Simulation summary

- Ru(0001)-(2×2) with 0.25 ML of O in hcp sites, surface Ru atom (bonded to O and 9 Ru, and to O of the adsorbate; 1.1 Å below the adsorbate-free surface's top heavy atom; one of 2 alike) beside intact adsorbed butanal, surface coverage 0.99 nm⁻²: r2SCAN+rVV10 ruthenium–oxygen bond length 2.04 Å, min. Ru-Ru bond distance 2.52 Å, maximum Ru–Ru bond length 2.87 Å, substrate–adsorbate bond distance d(Ru–O) 2.13 Å